First-principles data

LAK run on HfN2Ti (space group P4/mmm, tetragonal) finished: density of states within about 0.2 eV of the Fermi energy = 0.409 states/eV per atom, avg. Fermi velocity v_F = 7.412 10⁵ m/s
DFT-LDA run on ReS4W (space group P-6m2, hexagonal) finished: density of states within about 0.2 eV of the Fermi energy = 0.587 states/eV per atom
DFT (PBEsol) run on BiCd3P (space group Cmme, orthorhombic), at 2 GPa (remark: doubtful) finished: density of states within about 0.2 eV of the Fermi energy = 0.324 states/eV per atom
r2SCAN+D3(BJ) run on H2HgInO2 (space group C2, monoclinic) finished: density of states within about 0.2 eV of the Fermi energy = 0.156 states/eV per atom
DFT (PBEsol) run on tetragonal BaNi2As2 (space group I4/mmm), -1.2% uniaxial strain along [110] finished: density of states within about 0.2 eV of the Fermi energy = 0.760 states/eV per atom, E_strain = 0.385 meV atom⁻¹, tension-positive uniaxial stress = -0.576 GPa
RPBE run on SiC (space group P-6m2) finished: density of states within about 0.2 eV of the Fermi energy = 0.280 states/eV per atom, avg. Fermi velocity v_F = 10.85 10⁵ m/s, relative energy E_rel (reference: R3m structure) = 1309 meV atom⁻¹
DFT (PBE) run on IrRu3 (space group Imm2, orthorhombic), -1.6% biaxial strain in the (100) plane finished: density of states within about 0.2 eV of the Fermi energy = 0.805 states/eV per atom, avg. Fermi velocity v_F = 5.966 10⁵ m/s, E_strain = 16.15 meV atom⁻¹, direction-averaged in-plane stress σ_ip (positive for tension) = -11.56 GPa
DFT (r2SCAN) run on cubic Laves phase Al2Lu finished: density of states within about 0.2 eV of the Fermi energy = 0.539 states/eV per atom